First-principles data

O interstitial in low-density amorphous InGaZnO₄ (4.75 g/cm³), at a site where it rests at charge 0 as a peroxide ion, with O bonded to Ga at 1.91 Å, In at 2.21 Å, and O bonded to Zn at 2.06 Å, In at 2.22 Å | DD-PBE0 (remark: a learned potential made the glass; not checked against measurements, and a related check on crystals missed; one site in one model) | (0/2−) thermodynamic transition level below the conduction band edge: 1.70 eV | (0/2−) thermodynamic transition level above the valence band edge: 2.08 eV
(101) face of alpha-cristobalite SiO₂ carrying 4.9 hydroxyls per square nanometre as single silanols, C atom (in a molecule with no bond to the surface; bonded to H, O and C) of intact adsorbed benzaldehyde, coverage 0.61 per nm² | r2SCAN ΔSCF on r2SCAN+rVV10 geometries (remark: not checked against measurements) | initial-state part of the C 1s shift (relative to C bonded to H, O and C in gaseous benzaldehyde): 1.19 eV